Computed values

## gaseous Al(tfac)3, tfac: trifluoroacetylacetonato
PBE0-D3(BJ) results
μ: 3.73 D
ε$_{HOMO}$: -7.40 eV
theoretical H-L gap: 5.07 eV
zero-point vibrational energy: 718.7 kJ/mol
entropy at 298 K and standard pressure: 818 J/(mol K)
harmonic frequency of the strongest IR band: 1688 cm^-1

## lone Ru adatom at a step of W(110) whose edge runs along a close-packed row
r2SCAN+rVV10 results
remark: the slab's magnetism may be an artefact
nearest-neighbor W distance at the step foot: 2.41 Å
Bader charge at the step's foot: -0.66 e
magnitude of the Hirshfeld-partitioned spin moment at the step foot: 0.02 μ_B

## β-gallia, point defect W$_\text{Ga}$, charge +2, spin 1/2, on the Ga site with 6 O at a mean 2.00 Å, about Cs symmetry, nucleus: Ga with 4 O at 1.81 to 1.93 Å, 3.4 Å from the atom with the most spin
HSE06 results
remark: the isotropic part lacks core polarization
gallium-69 contact hyperfine constant: 5.20 MHz
axial hyperfine coupling constant b of ⁶⁹Ga (with A∥ = a + 2b): 0.41 MHz

## an isolated pair of neutral B and Co atoms, lowest electronic state found, relative to the separate atoms
scalar-relativistic r2SCAN results
remark: not checked against measurements
potential energy of interaction with the atoms 0.35 Å apart: 769.9 eV
potential energy of interaction with the atoms 0.4 Å apart: 548.9 eV
potential energy of interaction with the atoms 0.45 Å apart: 400.7 eV
potential energy of interaction with the atoms 0.5 Å apart: 294.5 eV

## rhombohedral molybdenum(IV) sulfide, point defect F$_\text{S}$, on the 3a site with 3 Mo neighbours at a mean 2.40 Å
DD-RSH-CAM results
remark: this method missed its lab check on levels
PL band width W(300 K) for electron capture by the +1 state: 0.29 eV

## 4H-polytype SiC, (000$\bar{1}$) surface with bilayer steps, remaining dangling bonds terminated by H, reaction SiH3* + H* → SiH2* + H2(g) (elimination from an adsorbed fragment; the group's H leaves with the other site's H) at an atom of a step's edge and the lower terrace's nearest (Si-SiH3 and C-H), 2.62 nm² cell
RPBE//r2SCAN+rVV10 results
remark: not checked against measurements
reaction energy including product desorption: 0.73 eV
ΔE$_{rxn}$ (adsorbed products, before desorption): 0.74 eV
product desorption energy: -0.01 eV

## gas-phase reaction [CuEt]2 → 2 CuEt
r2SCAN-D4//PBE0-D3(BJ) results
remark: not checked against measurements; the dimer is a loose pair
dissociation enthalpy at 298 K: 133.1 kJ/mol

## freestanding (110)-oriented Hf$_{0.5}$Zr$_{0.5}$O$_2$ thin film 8 cation layers thick, cut from the ferroelectric orthorhombic Pca2_1 phase, polar axis c, Hf and Zr in alternate planes, with 1 × (3 O replaced by 2 N) on each face per 37 Å² cell
one-shot HSE06 on r2SCAN+rVV10 orbitals and geometries results
remark: this method missed its lab check; the k-mesh can miss a band edge
IE from the bulk valence band edge (higher-E$_{vac}$ face): 6.77 eV
ionization energy (IE) from the bulk VBM to the lower of the two faces' vacuum levels: 6.42 eV

## polar orthorhombic (Pca21) HfO2 with Zr on 25% of the cation sites, with the dopants filling adjacent cation planes in turn, normal to the polar phase's b axis, stress-free, Hf24Zr8O64 cell, uniform polarization reversal with the polar and spacer layers swapping roles
PBEsol results
remark: not checked against measurements
energy difference between the reversed and initial states at fixed dopant positions: 0.0 meV per formula unit
spontaneous polarization P$_s$ (half the switched charge along c): 54.5 μC cm⁻²

## amorphous InGaZnO4 of low density (5.24 g/cm³), In atom (bonded to 4 O; 3.94 Å from the defect) at an O vacancy holding two H (charge 0; as two H on metals; the missing O was bonded to 2 Ga and 2 Zn; nearest metals Ga at 1.8 Å, Zn at 2.1 Å, Ga at 2.7 Å, Zn at 2.7 Å and Zn at 3.6 Å)
LAK on r2SCAN geometries results
remark: such values missed their lab check, which had only other elements; a learned potential made the glass; includes a lasting rearrangement of the glass; the sign means little, as η is near 1
¹¹⁵In quadrupolar coupling constant C_Q: -375 MHz

## amorphous In-Ga-Zn oxide (In:Ga:Zn = 1:1:2), Ga atom (neighbours O at 1.84, 1.87 and 1.88 Å; H at 1.56 Å; nearest metal Zn at 2.94 Å; 1.56 Å from the defect) at interstitial H (charge -1; as H on metal; nearest metals Ga at 1.6 Å, Ga at 2.4 Å, In at 2.4 Å, Zn at 2.5 Å and Zn at 3.2 Å)
LAK on r2SCAN geometries results
remark: such values missed their lab check; a learned potential made the glass; usually not the lowest form at this charge
gallium-71 quadrupolar coupling C_Q: -19.6 MHz
asymmetry η$_Q$ of the quadrupole coupling tensor: 0.53

## amorphous HfO$_2$ with 6.7×10¹⁴ OH/cm², reaction [C4H9S]* + Hf(NEtMe)4 → NEtMe* + [C4H9S]Hf(NEtMe)3 (Hf(NEtMe)4 = tetrakis(ethylmethylamido)hafnium) at a full inhibitor layer of butanethiol (bound by BuSH + OH* → C4H9S* + H2O; 3.3 per nm²), 1.19 nm² cell
HSE06-D3(BJ)//r2SCAN+rVV10 results
remark: not checked against measurements; from a constrained structure, not a true saddle; one patch of a glass that a learned potential made
E$_{TS}$ relative to the separated reactants: 0.26 eV
activation barrier from the adsorbed state: 1.16 eV

## amorphous carbon hydrogenated to 36 at.% H (model composition C$_{96}$H$_{54}$), one NH3 molecule, at one cell's bottleneck, in a ring of 26 C atoms, centred 1.48 Å from the nearest atom of the undisturbed glass, closest contact N to H 1.78 Å
PBE0-D3(BJ) on r2SCAN+rVV10 geometries results
remark: not checked against measurements; the glass is a bond-switching model; for the intact gas, which may also react with the glass
E$_a$ for permeation (highest transition state on the easiest route through the glass vs. the free gas): 2.27 eV
migration energy E$_m$ (deepest site to the peak of the lowest-barrier path across the glass): 2.68 eV

## silanol-terminated SiO$_2$ (α-cristobalite, (101) face) with 4.9 single ≡Si–OH sites per nm², surface O atom (bonded to H and Si, and to Nb of the adsorbate; donating an H bond to O; 0.2 Å below the adsorbate-free surface's top heavy atom) beside intact adsorbed NbCl5, coverage 0.61 per nm²
PBEsol ΔSCF on r2SCAN+rVV10 geometries results
remark: its lab check passed, but had no case like this
O 1s binding energy (referenced to the vacuum level of the adsorbate-free surface, calibrated to one measured line): 538.94 eV
ΔBE(O 1s) vs. the substrate peak: 1.00 eV

## an O vacancy near the interface of amorphous Al2O3 on amorphous InGaZnO4, 1.4 Å into the amorphous Al2O3 from interface 2, total charge +1, reaction: H in the O vacancy → the vacancy + H on a nearby anion
HISS + transition-state theory with a kT/h prefactor results
remark: one path at one site in one model; may include a change elsewhere in the stack; more than one step, with one saddle converged; not checked against measurements
base-10 logarithm of the zero-point-corrected forward rate in s⁻¹ at 125 °C: -17.9
base-10 logarithm of the zero-point-corrected forward rate in s⁻¹ at 400 °C: -5.1

## lone silver atom on a free-standing one-layer GaS membrane with one missing S atom in the top face, where it lands from above, in a periodic sheet of 63 atoms
r2SCAN+rVV10 results
energy of the highest occupied state referenced to the atom-side vacuum level: -4.48 eV
LUMO energy relative to the vacuum level on the atom's side: -3.94 eV

## diamond cubic Si [Fd-3m], In on Si's site next to a vacancy of Si, net spin 0 μB at charge +1 and 1 μB at charge 0
HISS + one-dimensional multiphonon theory with HSE06 coupling results
remark: it has rearranged away from the named sites; other routes probably dominate; such values missed their lab check badly, and real capture can be far faster
hole capture cross section by direct multiphonon emission at 300 K for the defect in charge state 0: 5.8e-23 cm²

## wurtzite AlN with 6.25% Mg and 2.08% Mo on the cation sublattice, stress-free, one quasi-random Al44Mg3MoN48 cell, single domain
LDA results
remark: not checked against measurements
stiffness tensor element c$_{11}$: 371 GPa
stiffness tensor element c$_{12}$: 141 GPa
stiffness tensor element c$_{13}$: 113 GPa
stiffness tensor element c$_{33}$: 321 GPa
stiffness tensor element c$_{44}$: 108 GPa

## N_Se point defect in suspended monolayer 1T-PtSe$_2$
HSE06 results
remark: such values missed their lab check
transition level ε(-1/0) measured from the VBM: 1.85 eV
transition level ε(-1/0) measured down from the CBM: 0.12 eV
ε(0/-1) − E$_{vac}$: -4.28 eV

## TiN(111) slab capped by a complete O plane in place of the next N plane, with one O–H bond per three capping O atoms, C atom (in C4HF5, which has no bond to the surface; bonded to 2 C and F) of reacted hexafluorobutadiene (split into C4HF5 (with H from the slab, with no bond to the surface) and HF (with H from the slab, with no bond to the surface)), coverage 1.08 per nm²
r2SCAN ΔSCF on r2SCAN+rVV10 geometries results
remark: not checked against measurements; an idealized termination; other products may be lower; a charge-transfer final state, so the main line may lie higher
core-level C 1s binding-energy shift (relative to C bonded to 2 C and F in gaseous C4F6, after adding the adsorbate-free surface's work function): -3.32 eV
final-state (screening) part of the C 1s shift (relative to C bonded to 2 C and F in gaseous C4F6, after adding the adsorbate-free surface's work function): -1.40 eV

## interstitial C at the asymmetric 53° GB in hexagonal close-packed Ru with boundary planes (12 -10 -2 3)/(-4 -6 10 13), site ranked 1 of 123 from the most stable by a learned potential, 0.77 solute atoms per nm²
PBEsol + Landauer transport results
remark: the same calculation in r2SCAN missed its lab check on pure metals' clean boundaries
excess specific resistance relative to the clean boundary: -0.005 fΩ m²
area-specific resistance: 0.782 fΩ m²
average reflection probability of electrons arriving from the (12 -10 -2 3) grain: 51.6 %
average reflection probability of electrons arriving from the (-4 -6 10 13) grain: 58.9 %
conductance per area from the Landauer formula: 0.7062 ×10¹⁵ S/m²

## clean CoSi$_2$(111) with the surface stacking sequence Si/Co/Si, surface Si atom (bonded to H, 3 Co and 3 Si, and to Si of the adsorbate; 0.1 Å below the adsorbate-free surface's top heavy atom) beside reacted SiH2Cl2 (split into ClH2Si (on Co and Si) and Cl (on Co and Si)), coverage 0.91 per nm²
r2SCAN+rVV10 results
remark: other products may be lower
Si–H bond length: 1.62 Å
smallest bonded Si–Co distance: 2.23 Å
longest Si–Co bond length: 2.29 Å
minimum Si–Si bond length: 2.52 Å
max. Si-Si bond distance: 2.60 Å
bond length from surface Si to adsorbate Si: 2.44 Å

## aqueous cleavage of the Si-N bond of Si(NHSiH3)3-NH2 (a cluster model of silicon nitride) by water (helped by acetic acid), 3 further explicit waters, etchant at 1 mol/L, associative path
LC-ωPBE-D3(BJ)/SMD//B3LYP-D4 results
remark: this method missed its lab check; ωB97M-V's Si-N barriers are far below those from measured etch rates
free energy of activation ΔG$_{act}$ (25 °C, max. rise from reactants or any prior minimum): 45.2 kJ/mol
log10(k$_{Eyring}$/s⁻¹) per bond at 25 °C with 1 mol/L etchant: 4.9

## CoCl2(10-14), reaction Co* + 2 Cl* + H(Me2amd)(g) → Co vacancy + CoCl(Me2amd)(g) + HCl(g) (Me2amd = N,N'-dimethylacetamidinate) at a top Co atom (originally bonded to 5 Cl), 1.49 nm² cell
RPBE//r2SCAN+rVV10 results
remark: r2SCAN+rVV10 missed its lab check on which materials etch
overall reaction energy per atom removed: 1.11 eV

## amorphous TiO$_2$ with 4.1×10¹⁴ OH/cm², reaction O-H* + Ru(EtCp)2 → O-Ru(EtCp)* + EtCpH (Ru(EtCp)2 = bis(ethylcyclopentadienyl)ruthenium) at a full inhibitor layer of acetic acid (bound by AcOH + OH* → C2H3O2* + H2O; 4.1 per nm²), less one molecule per cell,, 1.46 nm² cell
rev-vdW-DF2//r2SCAN+rVV10 results
remark: not checked against measurements; one patch of a glass that a learned potential made; the separated products may be too high
net reaction energy with reactants and products at infinite separation: 1.72 eV

## α-aluminum trifluoride [R$\bar{3}$c], point defect Si$_\text{Al}$
DD-RSH-CAM results
Si–F nearest-neighbour bond length for charge +1: 1.66 Å
distance of the Si atom from the lattice site, charge +1: 0.00 Å
Si–F nearest-neighbour bond length for charge -1: 1.85 Å
distance of the Si atom from the lattice site, charge -1: 0.04 Å

## regular Hf-O bond near the interface of HfO2 on Si(001), 1.7 Å into the amorphous HfO2 from interface 1, the upper (001) face of Si against HfO2, total charge 0, reaction: among the atoms of Hf-O + H2, a step that breaks Si-O and H-H and forms Si-H, O-Hf and O-H
HISS results
remark: one path at one site in one model; an end point may not be fully relaxed; the path dips below its start; not checked against measurements
reaction energy, ΔE: 1.29 eV

## graphite(0001) surface, one impact of a neutral 36 eV Ar atom, incident along the normal, aimed at a point 0.1 Å from the highest C atom, on a line that passes 0.10 Å from C at the top and 1.36 Å from C at the top, slab at 0 K, depths below the host's highest atom, negative above it
r2SCAN molecular dynamics results
remark: one trajectory, not a mean
instantaneous separation r between the projectile and its nearest neighbour at 64.4 fs: 1.97 Å
instantaneous separation r between the projectile and its nearest neighbour at 77.8 fs: 2.66 Å
instantaneous separation r between the projectile and its nearest neighbour at 88.6 fs: 3.26 Å
instantaneous separation r between the projectile and its nearest neighbour at 99.2 fs: 3.69 Å

## Si2ON2 [Cmc21], F on N's site, in the growth that favours it most, with chemical potentials relative to the elements of -4.26 eV for F and -2.29 eV for N
r2SCAN with HSE06 band edges results
remark: not checked against measurements
ΔE$_f$(q = +2) with the Fermi energy at the VBM: -1.55 eV
ΔE$_f$(q = +1) with the Fermi energy at the VBM: 1.28 eV
ΔE$_f$(q = 0) with the Fermi energy at the VBM: 3.73 eV
ΔE$_f$(q = -1) with the Fermi energy at the VBM: 8.27 eV
ΔE$_f$(q = -2) with the Fermi energy at the VBM: 13.03 eV
formation energy for E$_F$ in the middle of the band gap: 3.73 eV

## BH3 adsorbed on bare Cu(111), coverage 1.14 per nm², intact
vdW-DF2 results
remark: the same calculation in r2SCAN+rVV10 missed its lab check; counts from the monomer, though the vapour can be largely dimers
binding energy to the surface (negative if bound): -0.58 eV

## V_O near the a-HfO$_2$/a-InGa$_3$Zn$_2$O$_8$ interface, 5.0 Å into the amorphous InGa3Zn2O8 from interface 2, at a site bonded to 2 Ga + 1 In
HSE06 results
remark: one site in one model; one charge is only metastable; a nearby site is lower; a lower state of another sort isn't counted; includes a wider rearrangement of the stack; not converged with the cell's size; a lower structure may be missing; this method missed its lab check; includes rebonding
vertical charge transition level above the VBM of amorphous InGa$_3$Zn$_2$O$_8$ (charge +1 → +2): 1.26 eV
reorganisation energy released in charge state +2 after vertical charge transition from +1: 3.04 eV
ΔQ between the relaxed geometries of charge states +2 and +1: 30.2 amu^½ Å

## polar orthorhombic Hf$_{0.5}$Zr$_{0.5}$O$_2$ with Ti substituting for 6.25% of the cations, (111) film at +1% biaxial strain, one quasi-random Hf15Zr15Ti2O64 cell, uniform polarization reversal with the polar and spacer layers swapping roles
r2SCAN+rVV10 results
remark: another path to the same state is lower
V$_{TS}$ per cation: 35.17 Å³
theoretical band-gap energy (at the transition state): 3.83 eV